Computed values

HSE06 run on LiCuThSe3 [Cmcm] finished: energy of formation = -1.41 eV/atom